HSE06 run on wurtzite GaN (space group P63mc), Fe on Ga's site next to a vacancy of N, charge 0, spin 2, about Cs symmetry, nucleus: Fe with 3 N at 1.99 to 2.03 Å, part of the defect and with the most spin (remark: transition-metal guests' couplings missed their lab check; the orbital term is left out, and may be large) finished: principal value of A(⁵⁷Fe) closest to zero = -0.03 MHz, ⁵⁷Fe hyperfine principal value of intermediate magnitude = -15.9 MHz, largest-magnitude principal component of A(⁵⁷Fe) = -17.2 MHz, ⁵⁷Fe Fermi contact hyperfine term due to core spin polarization = -29.9 MHz